DFT results

Task: estimate the PET-OMat-S (machine-learned potential) result for S_Se in MgCu₂SnSe₄ [P4̄2m, no. 111] (sublattice concentration 1/16).
Answer: substitution energy -0.16 eV

Q: What does HSE06 hybrid DFT give for a (110)-oriented surface of LaBi₂Sb₂ [Cmcm, no. 63] (film thickness 8.8 Å)?
A: The density of states within about 0.2 eV of the Fermi level is 0.479 states/eV per atom.

Task: estimate the r2SCAN+D3(BJ) result for P_S (site 7 of 7) in Sn₂Pt₂S₇Se [Pm, no. 6] (sublattice concentration 1/14).
Answer: lattice constant a 6.284 Å, lattice constant b 3.637 Å, lattice constant c 11.03 Å, mean distance from the doped site to its 3 nearest neighbours 2.512 Å and change in volume per atom -1.200 %

Task: estimate the PBEsol+SOC result for Mn_Li (site 2 of 2) in Li₆CoO₄ [P4₂/nmc, no. 137] (x_Mn = 8.33%).
Answer: net spin moment of the cell 9.992 μB, largest spin moment on one atom 3.933 μB and largest orbital moment on one atom, in size 0.194 μB

Task: estimate the r2SCAN+SOC result for Mg2Zr4In9Pb [Cm] (close pair).
Answer: density of states within about 0.4 eV of the Fermi level 0.455 states/eV per atom

Task: estimate the r2SCAN meta-GGA result for Ga_Ge in Hf₂Ge [I4/mcm, no. 140] (sublattice concentration 1/8).
Answer: density of states within about 0.4 eV of the Fermi level 0.444 states/eV per atom

Q: What does SCAN+rVV10 give for the (110) surface of Zr3Te [P4/mmm] (5.2 Å film) (remark: doubtful: it includes the strain energy of another functional's geometry)?
A: The surface energy is 1.40 J/m2.

Q: What does r2SCAN meta-GGA give for V_As⁰ in Fr₃As [P6₃/mmc, no. 194] (24-atom supercell, As-rich conditions)?
A: The formation energy is 2.09 eV.

Q: What does r2SCAN+rVV10 give for an atomically thin sheet of PbMn₂Br₆ [C2/m, no. 12] (1-layer)?
A: The ionization energy is 6.70 eV.

Task: estimate the r2SCAN meta-GGA result for Li₄Si₂SeS₅ [Cm, no. 8].
Answer: transverse speed of sound in a polycrystal 2.882 km/s and elastic Debye temperature 351.2 K

Q: What does HSE06 hybrid DFT give for Li4TeSeO8 [P2221]?
A: The computed band gap is 3.88 eV.

Task: estimate the DFT-LDA result for a (111)-oriented surface of Sc₆In₂O [Fm3̄m, no. 225] (film thickness 15.4 Å).
Answer: work function 4.04 eV

Task: estimate the r2SCAN meta-GGA result for Pd_Pt (next to 4 Pt and 8 Ti) in Ti₅Pt₃ [Cmmm, no. 65] (sublattice concentration 1/12).
Answer: lattice constant a 7.868 Å, lattice constant b 8.216 Å, lattice constant c 3.902 Å, mean distance from the doped site to its 12 nearest neighbours 2.800 Å and change in volume per atom -0.026 %

Q: What does DFT (PBEsol) give for Sr2Au2Al [Fdd2]?
A: The formation energy is -0.64 eV/atom.

Task: estimate the r2SCAN meta-GGA result for a (010)-oriented surface of CuHgInTe₃ [Cm, no. 8] (film thickness 8.9 Å).
Answer: computed band gap 0.96 eV

Task: estimate the DFT (PBEsol) result for Sr₅CaHfO₈ [Immm, no. 71].
Answer: static dielectric constant 15.4

Q: What does rev-vdW-DF2 give for marrite (AgPbAsS₃) (remark: doubtful: it includes the strain energy of another functional's geometry)?
A: The formation energy is -0.35 eV/atom.

Task: estimate the r2SCAN meta-GGA result for a (100)-oriented surface of Ti₄NbGa₃ [I4/mmm, no. 139] (film thickness 6.5 Å).
Answer: work function 4.52 eV

Task: estimate the r2SCAN meta-GGA result for the (10-10) surface of TiNiGa [P-62m] (17.4 Å film).
Answer: mean distance to the nearest neighbour 2.467 Å, distance between the film's outermost nuclei 15.93 Å and shortest distance between two atoms 2.403 Å

Task: estimate the HSE06 hybrid DFT result for a neutral Se vacancy (site 1 of 3) in Y6BiSe5 [C2/m] (36-atom cell).
Answer: density of states within about 0.4 eV of the Fermi level 0.411 states/eV per atom

Q: What does r2SCAN0 give for HCuTlSO₅ [P2₁/m, no. 11]?
A: The computed gap between filled and empty levels is 5.181 eV and the largest spin moment on one atom is 0.802 μB.

Task: estimate the HSE06 hybrid DFT result for Zr₂Ni₂Ag [P4/mbm, no. 127] (remark: doubtful: it includes the strain energy of another functional's geometry).
Answer: formation energy -0.37 eV/atom

Q: What does r2SCAN meta-GGA give for Mg_Sn in SnS₂ [Fd3̄m, no. 227] (x_Mg = 25%)?
A: The computed widest gap near the Fermi level is 1.403 eV and the computed gap between filled and empty levels is 0.000 eV.
As measured, SnS2 (P-3m1) has a band gap of 2.1 eV (n-type).

Q: What does r2SCAN meta-GGA give for V_Sc⁰ (11-fold site) in Sc₄N₂Se₃ [C2/m, no. 12] (27 atoms per supercell)?
A: The mean outward shift of the defect site's first shell of neighbours is 0.224 Å and the largest shift of a host atom is 0.325 Å.

Q: What does r2SCAN meta-GGA give for Ga_Al in MgLaPt₄Al₂ [R3̄m, no. 166] (sublattice concentration 1/8)?
A: The lattice constant a is 4.292 Å, the lattice constant c is 26.89 Å, the mean distance from the doped site to its 10 nearest neighbours is 2.808 Å and the change in volume per atom is 0.034 %.

Task: estimate the r2SCAN+rVV10 result for Rh_As (6-fold site) in As₂Se₃ [C2/m, no. 12] (sublattice concentration 1/12).
Answer: substitution energy -1.12 eV

Q: What does DFT (PBEsol) give for Y₂Sc₄P₂As₃Sb [Cm, no. 8]?
A: The computed band gap is 0.00 eV.

Q: What does DFT (PBEsol) give for RbNa2Au3Sb2 [R-3m]?
A: The formation energy is -0.38 eV/atom.

Task: estimate the SevenNet-0 (machine-learned potential) result for MoPd3 [I4/mmm].
Answer: formation energy -0.14 eV/atom

Task: estimate the r2SCAN meta-GGA result for a (001)-oriented surface of Hf₃N₄ [C2/m, no. 12] (film thickness 5.4 Å).
Answer: surface energy 1.55 J/m2

Task: estimate the MS0 result for LaNiAl4Ge2 [R-3m].
Answer: computed band gap 0.00 eV

Q: What does PET-OMAD-S (machine-learned potential) give for the (100) surface of SrAs [Immm] (9.1 Å film)?
A: The surface energy is 0.60 J/m2.